Calculated properties

r2SCAN meta-GGA run on rhombohedral Bi1 Br6 In1 Rb2 (R3, rhombohedral), Ba-on-Rb substitution (site 1 of 2), 1 of 6 replaced finished: cell spin magnetic moment = 1 μB, highest spin moment of any atom = 0.391 μB
r2SCAN meta-GGA run on stannite-type Cu2CdGeTe4, Ti-on-Cd substitution, 1 of 5 replaced (remark: doubtful: the moment doesn't fit the electron count, so bands are partly filled on this k-mesh) finished: cell spin magnetic moment = 1.25 μB, highest spin moment of any atom = 1.119 μB